{"compound": "reactant complex of the gas-phase ligand exchange CuI + SiH3N(CH3)2 → Cu(N(CH3)2) + SiH3I", "system": "singlet state", "method": "ωB97X-D3(BJ)", "distance between the Si and I atoms that become bonded in the reaction [Å]": 4.94, "Mayer bond order of the Si–I bond formed in the reaction": 0.00}
{"compound": "the product complex of the gas-phase silylation NbI5 + Si2H6 → Nb(SiH3)I4 + SiH3I", "system": "singlet", "method": "ωB97X-D3(BJ)", "distance between the Si and I atoms that become bonded in the reaction [Å]": 2.45, "Mayer bond order of the Si–I bond formed in the reaction": 1.04}
{"compound": "gas-phase transition state leading from HfI4 + SiCl(OSiH3)3 to HfClI3 + SiI(OSiH3)3", "system": "singlet path; second reactant: a molecular model of a chloride; surface modeled: silica", "method": "ωB97X-D3(BJ)", "remark": "another of the model's groups binds in the highest saddle, which may lie too low", "r(Si–I) for the bond being formed [Å]": 2.68, "MBO of the forming Si–I bond": 0.70}
{"compound": "pre-reaction complex of the gas-phase ligand exchange HfI4 + SiH3N(CH3)2 → Hf(N(CH3)2)I3 + SiH3I", "system": "singlet state", "method": "ωB97X-D3(BJ)", "distance between the Si and I atoms that become bonded in the reaction [Å]": 3.49, "Mayer bond order of the Si–I bond formed in the reaction": 0.05}
{"compound": "gaseous SiI(OMe)2", "system": "name: iododimethoxosilicon", "method": "ωB97X-D3(BJ)", "Si–I interatomic distance [Å]": 2.467, "Si–O interatomic distance (central atom to ligand) [Å]": 1.629, "∠I–Si–O [deg]": 110, "O–Si–O angle [deg]": 105}
{"compound": "activated complex through which TiI4 and SiH2Cl2 exchange ligands in the gas phase to form TiHI3 and SiHCl2I", "system": "reaction path with spin multiplicity 1", "method": "ωB97X-D3(BJ)", "r(Si–I) for the bond being formed [Å]": 2.65, "MBO of the forming Si–I bond": 0.68}
{"compound": "the transition state of the gas-phase ligand exchange TaI5 + SiH2Cl2 → TaHI4 + SiHCl2I", "system": "singlet path", "method": "ωB97X-D3(BJ)", "r(Si–I) for the bond being formed [Å]": 2.62, "MBO of the forming Si–I bond": 0.73}
{"compound": "protonolysis reaction SiH2Cl2(g) + HI(g) → SiH2ClI(g) + HCl(g)", "method": "ωB97X-D3(BJ)", "Si-I distance (new bond, first product) [Å]": 2.41, "Si-I Mayer BO (bond formed, product 1)": 1.18, "Si Hirshfeld charge (first product) [e]": 0.30, "new H–Cl bond length in the second product [Å]": 1.28, "Mayer bond order of the second product's new hydrogen–chlorine bond": 0.99}